crystal	symmetry	case	method	remark	result
Ti in place of one Si atom 2.6 Å below the Si-terminated MnP-type RhSi(011) surface	-	axes b < a < c	RPBE on rescaled rev-vdW-DF2 geometries	the same calculation in rev-vdW-DF2 missed its lab check on pure metals	substitution energy (Ti taken from solid Ti, Si returned to solid Si) 0.32 eV; segregation energy (from the like site 4.2 Å deep, negative if this site is favored) -0.76 eV
amorphous InGaZnO4 of low density (5.24 g/cm³)	-	O atom (bonded to 3 In and 1 Zn; to 3 In without the defect; 3.29 Å from the defect) at an O vacancy holding one H (charge -1; as H on metal; the missing O was bonded to 1 In, 1 Ga and 1 Zn; nearest metals Zn at 1.5 Å, Ga at 1.9 Å, In at 2.2 Å, Zn at 2.7 Å and In at 3.1 Å)	r²SCAN	such values missed their lab check; a learned potential made the glass; metals trap two of the electrons, and in HSE06 such forms are almost never as stable as charge +1	quadrupole coupling C_Q of ¹⁷O -2.87 MHz; field-gradient asymmetry η 0.69
removal of NH3 from gaseous YCl3(NH3) to leave YCl3	-	-	B2GP-PLYP-D3(BJ)//ωB97X-D3(BJ)	not checked against measurements	bond dissociation energy at 0 K 1.52 eV
Al	Fm-3m	(110) equi-biaxial tensile straining with free Poisson relaxation perpendicular to the plane	r²SCAN	past the first instability in r2SCAN	strain energy (at 14% biaxial strain) 222.7 meV/atom; strain energy (at 16% biaxial strain) 275.1 meV/atom; strain energy (at 18% biaxial strain) 329.2 meV/atom; strain energy (at 20% biaxial strain) 383.9 meV/atom; strain energy (at 22% biaxial strain) 438.8 meV/atom
dissociation of adsorbed PH2 into adsorbed PH and an adsorbed H atom on Si-terminated IrSi(011) (axes b < a < c)	-	-	RPBE//rev-vdW-DF2	not checked against measurements	reaction energy (each species adsorbed separately) -0.06 eV
the gas-phase reaction AsH2(SiH3) → AsH + SiH4	-	-	ωB97M-V//PBE0-D3(BJ)	not checked against measurements	reaction enthalpy at 298 K 174.5 kJ/mol; Gibbs energy of reaction at 298 K and 1 bar 139 kJ/mol; Gibbs energy of reaction at 500 K and 1 bar 115 kJ/mol; Gibbs energy of reaction at 700 K and 1 bar 92 kJ/mol
oxidative addition Ir(acac)(cod)(g) + SiH4(g) → IrH(SiH3)(acac)(cod)(g)	-	acac: acetylacetonate, cod: 1,5-cyclooctadiene	ωB97X-D3(BJ)	-	activation entropy at 298 K and 1 bar (from separated reactants, singlet path) -153.0 J/(mol K); zero-point contribution to the activation enthalpy (from separated reactants, singlet path) 7.4 kJ/mol
Si-terminated hexagonal MoSi2(10-11) with adsorbed CCHCHCHC	-	-	rev-vdW-DF2	this method missed its lab check	formation energy (against CH4(g) and H2(g)) 5.71 eV